r2SCAN predicts that Rb2GeH5F (I4mm) has an elastic constant C<sub>13</sub> of 11.64 GPa, an elastic constant C<sub>33</sub> of 26.33 GPa, an elastic constant C<sub>44</sub> of 9.33 GPa, a Voigt-Reuss-Hill Poisson ratio ν<sub>VRH</sub> of 0.287, a polycrystalline longitudinal sound velocity of 3.149 km s⁻¹ and a transverse acoustic velocity v<sub>T</sub> in polycrystalline form of 1.722 km s⁻¹.

PBEsol gives Sr<sub>4</sub>CoAg<sub>3</sub> (R-3m) (remark: not the ground state) an elastic constant C<sub>13</sub> of 19.74 GPa, an elastic constant C<sub>33</sub> of 58.08 GPa, an elastic constant C<sub>44</sub> of 16.24 GPa, a maximum site-projected spin moment of 0.958 Bohr magnetons, a Voigt-Reuss-Hill Poisson ratio ν<sub>VRH</sub> of 0.280 and a polycrystalline longitudinal sound velocity of 3.102 km s⁻¹.